formula & space group & case & functional & remark & result \\
\hline
IrAl & Pm$\bar{3}$m, cubic & K$_{Ir}$ center & DFT (r2SCAN) & not checked against measurements; the ideal crystal is unstable in this method & solution energy (against bulk K and bulk Ir) 6.67 eV \\
C2H4 adsorbed on amorphous HfO2 with 6.7 F per nm² & - & coverage 0.84 per nm², intact & ωB97M-V//r2SCAN+rVV10 & not checked against measurements; one small patch, and a learned potential made the glass; the surface is metastable, as it has a lower form & adsorption energy (negative if bound) -0.62 eV \\
single Ta adatom at an A step (with a square microfacet) of Rh(111) & - & - & transition-state theory on RPBE with PBEsol's prefactor & the same calculation in r2SCAN+rVV10 missed its lab check on barriers; the adatom is metastable, as it's lower once it enters or rearranges the surface & rate per path of hopping along the step's foot (25 °C) 12 s⁻¹; rate per path of hopping along the step's foot (100 °C) 2300 s⁻¹; rate per path of hopping along the step's foot (250 °C) 890000 s⁻¹; rate per path of hopping along the step's foot (400 °C) 2.5e+07 s⁻¹ \\
InS/ZrSe$_2$ bilayer with InS in the GaSe structure on top, antiparallel, AbC AccA stacking & - & sites lettered from the bottom, anions in capitals, strained to a common lattice & rev-vdW-DF2 with spin-orbit coupling & not checked against measurements & valence band maximum relative to the vacuum above (at Γ) -5.754 eV; share of the valence band maximum on layer 1 from the bottom 100 %; share of the valence band maximum on layer 2 from the bottom 0.00 %; conduction band minimum relative to the vacuum above (at M) -5.340 eV; share of the conduction band minimum on layer 1 from the bottom 99 %; share of the conduction band minimum on layer 2 from the bottom 1 % \\
ordered AlSb$_{0.75}$As$_{0.25}$ & P$\bar{4}$3m, cubic & F$_{Sb}$ center, an ordered alloy, with the pure elements as reservoirs & rev-vdW-DF2 with HSE06 band edges & not checked against measurements & formation energy with Fermi level in mid gap -2.45 eV; most stable charge with Fermi level in mid gap 0.00 e \\
A-type La$_2$O$_3$ & - & Ni$_{La}$ center, charge 0, spin 3/2, about C3v symmetry, nucleus: La with 7 O at 2.36 to 2.77 Å, 3.93 Å from the atom with the most spin, mean of 6 alike & DD-PBE0 on HSE06 geometries & - & net spin on the atom (in its Voronoi cell) 0.005 electrons \\
reaction Ru(C6H6)(chd)* → Ru(cyclo[CCHCHCHCHCH])(chd)* + H* on Ru(10-15) precovered with 11.8 H per nm² & - & 1.69 nm² cell, chd: 1,3-cyclohexadiene & harmonic transition-state theory on RPBE//rev-vdW-DF2 & an adsorbate's ring lies on the surface, and has nearly left its metal; may be too fast, as any rise to the separated fragments isn't counted; the reactant is unbound in this method, so this means little & log10 of the forward rate constant in s⁻¹ (200 °C) 2.5; log10 of the forward rate constant in s⁻¹ (300 °C) 4.5; log10 of the forward rate constant in s⁻¹ (400 °C) 5.8 \\
diamond (C) & - & B$_{C}$–C$_{i}$ pair, charge 0, spin 1/2, about Cs symmetry & hybrid DFT (HSE06) & - & net spin on all the B atoms 0.01 electrons; net spin on all the C atoms 0.99 electrons \\
Al(CH$_3$)$_2$ adsorbed on the Al-terminated Al$_3$Ta(110) surface pre-covered by 8.6 Cl nm⁻² & - & 1.4 nm² cell & rev-vdW-DF2 & the surface itself rearranges; the layer has a lower arrangement that the search missed; may include a further rebuilding of the surface & Al-C bond length within the adsorbate 1.95 Å; C-H bond length within the adsorbate 1.10 Å \\
amorphous oxide of In and Ga in the atomic ratio 1:5 & - & O atom (bonded to 3 Ga at 1.84 to 1.91 Å), defect-free, quenched sample 5 & HSE06 on r2SCAN geometries & such values missed their lab check; a learned potential made the glass & quadrupole coupling C_Q of ¹⁷O 3.72 MHz \\
amorphous oxide of In and Zn in the atomic ratio 5:1 & - & In atom (bonded to 6 O; to 7 O without the defect; 3.68 Å from the defect) at an O vacancy (charge +2; the missing O was bonded to 1 In and 2 Zn; nearest metals In at 2.2 Å, Zn at 2.3 Å, Zn at 2.5 Å, In at 3.2 Å and In at 3.7 Å) & HSE06 on r2SCAN geometries & such values missed their lab check, which had only other elements; a learned potential made the glass; the sign means little, as η is near 1 & quadrupole coupling C_Q of ¹¹⁵In -279 MHz \\
Mo(PF3)6 adsorbed on Mo(110) precovered with 8.0 CO per nm² & - & 1.75 nm² cell & r2SCAN+rVV10//rev-vdW-DF2 & the same calculation in rev-vdW-DF2 missed its lab check on clean surfaces & adsorption energy (negative if bound) -0.77 eV; change in adsorption energy from the clean surface (positive if weaker) -0.11 eV \\
zircon-type ZrSiO$_4$ & - & F$_{O}$–P$_{Si}$ pair, charge -1, spin 1/2, about C1 symmetry, nucleus: Zr with 7 O at 2.14 to 2.33 Å and 1 F at 2.18 Å, with the most spin & hybrid DFT (HSE06) & hardly checked against measurements for such a metal; this charge is never the stable one; much of the isotropic part may be the PAW potential's error; the isotropic part is numerically unsure by about 3 MHz; the orbital term is left out, and may be large; the isotropic part lacks core polarization & principal ⁹¹Zr hyperfine value (smallest in size) 39.2 MHz; principal ⁹¹Zr hyperfine value (middle in size) 62.6 MHz; principal ⁹¹Zr hyperfine value (largest in size) 86.5 MHz \\
solid-phase Be$_4$(NO$_3$)$_6$O & - & molecular crystal, space group Pa-3, 8 formula units per primitive cell & r2SCAN+rVV10//rev-vdW-DF2 & the same calculation in rev-vdW-DF2 missed its lab check on differences between like compounds; melting and decomposition are ignored & log10 of the vapor pressure in Pa (25 °C) -7.7; log10 of the vapor pressure in Pa (75 °C) -4.1; log10 of the vapor pressure in Pa (125 °C) -1.4; log10 of the vapor pressure in Pa (175 °C) 0.7; sublimation temperature at a vapor pressure of 1 Torr 490 K \\
BaZrO$_3$ perovskite with 1 W on Zr sites and 1 barium vacancy per 8 f.u. & - & lowest arrangement found, stress-free, space group R3m, pseudocubic axes a ≤ b ≤ c & PBEsol on r2SCAN+rVV10 geometries & not checked against measurements & mean Born effective charge of W along a 8.09 e; mean Born effective charge of W along b 8.09 e; mean Born effective charge of W along c 8.09 e; mean Born effective charge of O along a -2.94 e; mean Born effective charge of O along b -2.94 e; mean Born effective charge of O along c -2.94 e \\
gaseous MgCp(OtBu) & - & name: (tert-butoxo)(cyclopentadienyl)magnesium & ωB97M-V without VV10//ωB97X-D3(BJ) & not checked against measurements & mean static electronic polarizability 18.8 Å³ \\
CdF2(111) & - & ligand transfer F* + BCl3 → Cl* + BFCl2, which hands Cl to a top Cd atom (originally bonded to 7 F), 1.50 nm² cell & r2SCAN+rVV10 & the saddle may be that of another motion & zero-point correction to the activation barrier (from the adsorbed state) -0.01 eV; zero-point correction to the transition-state energy (relative to the separated reactants) 0.04 eV \\
solid Hf(C15H39N4Si3)(Me) (C15H39N4Si3 has SMILES C[Si](C)(C)[N-]CCN(CC[N-][Si](C)(C)C)CC[N-][Si](C)(C)C) & - & molecular crystal, space group Pbca, 8 formula units per primitive cell, hypothetical packing copied from the Zr analogue & rev-vdW-DF2 & this method missed its lab check on differences between like compounds; this functional's sublimation energies depend on the pseudopotentials & static sublimation energy (no vibrations) 125.1 kJ/mol; sublimation enthalpy at 298 K (estimated as the static energy minus 2RT) 120.2 kJ/mol; energy to separate the crystal into unrelaxed molecules 133.6 kJ/mol; energy change of a free molecule on relaxing from its shape in the crystal -8.4 kJ/mol \\
aqueous conversion of [CeF2(OH)(H2O)4]⁺ (capped trigonal prismatic, singlet) to [CeF2(OH)(H2O)3]⁺ (octahedral, singlet) & - & balanced by liquid water & ωB97M-V/SMD//B3LYP-D4 with 12 explicit outer waters and a learned potential's vibrations & not checked against measurements; unsure by about 10 kJ/mol & standard Gibbs energy change at 25 °C 16.0 kJ/mol \\
amorphous oxide of Ga and Zn in the atomic ratio 5:1 & - & O atom (bonded to 2 Ga and 1 Zn; 3.67 Å from the defect) at interstitial H (charge +1; as a hydroxyl; nearest metals Ga at 2.4 Å, Ga at 2.4 Å, Ga at 2.5 Å, Ga at 2.9 Å and Zn at 3.1 Å) & LAK on r2SCAN geometries & such values missed their lab check; a learned potential made the glass & quadrupole coupling C_Q of ¹⁷O 5.84 MHz \\
OH-terminated α-cristobalite SiO$_2$(101) with 4.9 single Si-OH groups per nm² & - & band of the bend of OH bonded to Si (mixed with the Si-O stretch of OH bonded to Si; motion of the slab's own bonds; one mode per cell) at the reacting site before the step O-H* + Si(nPr)Cl3 → O-Si(nPr)Cl2* + HCl, 1.6 nm² cell & DFT (PBEsol) & not checked against measurements; rough, from few k-points & infrared intensity (per cell, summed over both in-plane directions) 110 km/mol \\
Ag & Fm$\bar{3}$m, cubic & Cl$_{i}$ center, most stable site, Cl next to 6 Ag, Cl taken from Cl2 gas & RPBE on rescaled r2SCAN geometries & not checked against measurements & solution energy (without zero-point energy) 2.12 eV; solution energy (with zero-point energy from r2SCAN) 2.15 eV \\
GeS$_2$ in the amorphous state & - & one CO molecule, at one cell's bottleneck, in a ring of 8 Ge and 8 S atoms, centred 2.48 Å from the nearest atom of the undisturbed glass, closest contact O to S 2.95 Å & r2SCAN+rVV10 & not checked against measurements; a learned potential made the glass & barrier to permeation (highest point of the easiest path through the glass, relative to the free gas) 0.47 eV; barrier to diffusion (highest point of the easiest path through the glass, relative to the lowest site) 0.73 eV; zero-point correction to the barrier to permeation 0.03 eV \\
rutile-type TiO$_2$ with 1 substitutional Pb on the Ti sublattice and 2 interstitial H per 16-formula-unit cell & - & lowest arrangement found, stress-free, space group P1, the ideal rutile cell's axes a ≤ b, single domain at 0 K and fixed strain & r2SCAN+rVV10 with PBEsol's Born charges and ε∞ & this method missed its lab check; the rutile cell can't hold a distortion that may lower it; undoped rutile TiO2 comes out much too soft & permittivity between fields of ±1 MV/cm (along c) 158; polarization induced by 1 MV/cm (along c, in the stiffer sense) 12.52 μC/cm²; energy density stored at 1 MV/cm (along c, in the stiffer sense) 5.92 J/cm³; polarization induced by 1 MV/cm (along c, in the softer sense) 15.32 μC/cm²; energy density stored at 1 MV/cm (along c, in the softer sense) 7.71 J/cm³ \\